unsupported 8-cation-layer (101) slab cleaved from ferroelectric o-Hf0.5Zr0.5O2 (Pca21), polarization along c, alternating Hf/Zr cation planes, 37 Å² surface cell with 1 O added per face in a peroxo configuration by PBEsol on r²SCAN+rVV10 geometries (remark: not checked against measurements; includes the effect of the field from its faces' net charge; it may have no barrier to the lower form; only metastable) => surface excess energy per unit area relative to the parent crystal and gaseous O2 at 0 K, averaged over both sides 1.630 J m-2, relative energy ΔE taking the bulk m-phase (P21/c) and isolated O2 at 0 K as zero 523.2 meV per cation